{"compound": "hexagonal Ni3Si2Zn", "space_group": "P6/mmm, hexagonal", "method": "r2SCAN", "imaginary dielectric function ε2 (interband only) at 3 eV": 7.6, "imaginary dielectric function ε2 (interband only) at 5 eV": 8.2}
{"compound": "orthorhombic Ca3In2Y", "space_group": "Pmc21, orthorhombic", "method": "r2SCAN", "imaginary dielectric function ε2 (interband only) at 3 eV": 6.8, "imaginary dielectric function ε2 (interband only) at 5 eV": 4.3}